Calculated properties

V_O+N near the SiO2-on-Si(001) interface (model 3), at a depth of 0.3 Å in the Si from interface 1 by HSE06 (remark: one site in one model; includes a wider rearrangement of the stack; its depth differs with its charge; this method missed its lab check) => energy of the +1/-1 charge transition level above the valence-band maximum of silicon 0.56 eV
nitrogen substituting for silicon with added hydrogen close to the interface between Si3N4 and Si(001), at a depth of 2.1 Å in the Si from interface 1 by HSE06 (remark: one site in one model; one charge is only metastable; includes a wider rearrangement of the stack; its depth differs with its charge; this method missed its lab check) => energy of the 0/-1 charge transition level above the valence-band maximum of silicon 1.60 eV, energy of the -1/-2 charge transition level above the valence-band maximum of silicon 1.87 eV
interstitial B near the interface of HfO2/SiO2 on Si(001) (model 2), 0.0 Å into the amorphous SiO2 from interface 3, the second interface of SiO2 with HfO2, bonded to 2 O at charge +3, bonded to 2 Hf + 1 O at charge -1 by r²SCAN (remark: one site in one model; one charge is only metastable; a lower electronic state wasn't relaxed; includes a wider rearrangement of the stack; the defect moves or rebonds away from this site; not converged with the cell's size; its depth differs with its charge; the same calculation in HSE06 missed its lab check) => energy of the +1/-1 charge transition level above the valence-band maximum of silicon 2.19 eV
near-interfacial V_Si center in a Si2N2O-on-Si(001) stack, 0.9 Å into the Si from interface 2, at a site bonded to 1 N + 1 O + 2 Si by HISS (remark: one site in one model; one charge is only metastable; its rebonding leaves an atom further out short of a bond; the same calculation in HSE06 missed its lab check) => energy of the +2/+1 charge transition level above the valence-band maximum of silicon -0.03 eV
V_Si near the interface of ZrO2-capped SiO2 on Si(001), 1.7 Å inside the Si from Si/SiO2 interface 1 (top (001) face of Si), site with 4 bonds to Si by HISS (remark: one site in one model; one charge is only metastable; a nearby site is lower; a lower state of another sort isn't counted; includes a wider rearrangement of the stack; not converged with the cell's size; the same calculation in HSE06 missed its lab check) => energy of the -1/-2 charge transition level above the valence-band maximum of silicon 1.53 eV
Sn_Si near the Si4O5N2/Si(001) interface, 1.2 Å from interface 2 in a-Si4O5N2, coordinated by 1 N and 3 O by TASK (remark: one site in one model; one charge is only metastable; includes a wider rearrangement of the stack; the same calculation in HSE06 missed its lab check) => energy of the 0/-1 charge transition level above the valence-band maximum of silicon 2.83 eV, energy of the 0/-2 charge transition level above the valence-band maximum of silicon 1.74 eV
V_O–H complex near the Si(001)/HfO2 interface, 1.1 Å into the amorphous HfO2 from interface 1, the upper (001) face of silicon against HfO2 by r²SCAN (remark: one site in one model; one charge is only metastable; the same calculation in HSE06 missed its lab check) => energy of the +1/0 charge transition level above the valence-band maximum of silicon 1.18 eV